{"compound": "Al3PAs2", "space_group": "Imm2, No. 44", "system": "neutral antisite aluminum on the arsenic sublattice, supercell of 30 atoms", "method": "r2SCAN+D3(BJ)", "remark": "doubtful", "M_tot per cell [μB]": 2}
{"compound": "Ge3Si", "space_group": "P63mc", "system": "As substituting for Ge (next to 1 Ge and 3 Si), under -1.6% of biaxial strain in the (0001) plane, 1 in 24", "method": "SCAN", "remark": "doubtful", "M_tot per cell [μB]": 0.209, "maximum spin magnetic moment on a single atom [μB]": 0.009}
{"compound": "W2S3Se", "space_group": "C2/m, No. 12", "system": "bismuth-for-tungsten substitution (next to 4 S and 2 Se), 1 in every 8 substituted", "method": "PBE+D3(BJ)", "remark": "doubtful", "M_tot per cell [μB]": 0.255, "maximum spin magnetic moment on a single atom [μB]": 0.031}
{"compound": "SnSi5Ge6", "space_group": "P3m1, No. 156", "system": "indium-for-tin substitution, 1 in every 4 substituted", "method": "r2SCAN+rVV10", "remark": "doubtful: the moment doesn't fit the electron count, so bands are partly filled on this k-mesh", "M_tot per cell [μB]": 0.556, "maximum spin magnetic moment on a single atom [μB]": 0.065}
{"compound": "delafossite CuInO2", "space_group": "R-3m", "system": "Ni substituting for Cu, 1 in 7", "method": "r2SCAN meta-GGA", "M_tot per cell [μB]": 1.073, "maximum spin magnetic moment on a single atom [μB]": 0.999}
{"compound": "B3 AlSb", "system": "neutral antisite aluminum on the antimony sublattice, supercell of 32 atoms", "method": "PW91", "M_tot per cell [μB]": 0.011, "maximum spin magnetic moment on a single atom [μB]": 0.003}
{"compound": "La2Si2O7", "space_group": "P2_1/m, No. 11", "system": "bismuth-for-silicon substitution (site 2 of 2), 12.5% Bi doping", "method": "DFT (PBEsol)", "M_tot per cell [μB]": 1, "maximum spin magnetic moment on a single atom [μB]": 0.261}
{"compound": "Al5GaN6", "space_group": "Cm, No. 8", "system": "neutral aluminum monovacancy (site 4 of 5), supercell of 36 atoms", "method": "TPSS", "M_tot per cell [μB]": 3, "maximum spin magnetic moment on a single atom [μB]": 0.443}
{"compound": "rock salt RbCl", "space_group": "Fm-3m, No. 225", "system": "neutral chlorine monovacancy, supercell of 32 atoms", "method": "DFT (PBEsol)", "remark": "doubtful", "M_tot per cell [μB]": 1.003}
{"compound": "GaAlN2", "space_group": "P1", "system": "C substituting for N (site 3 of 6), 1 in 12", "method": "LAK", "M_tot per cell [μB]": 1, "maximum spin magnetic moment on a single atom [μB]": 0.332}
{"compound": "Al8P3As5", "space_group": "Pm", "system": "neutral As vacancy (site 2 of 5), 32-atom cell", "method": "PBEsol+D3(BJ)", "remark": "doubtful", "M_tot per cell [μB]": 0.478, "maximum spin magnetic moment on a single atom [μB]": 0.032}
{"compound": "MgV2O6", "space_group": "C2/m", "system": "neutral V vacancy, 27-atom cell", "method": "DFT (PBE)", "remark": "doubtful", "M_tot per cell [μB]": 3.001, "maximum spin magnetic moment on a single atom [μB]": 0.811}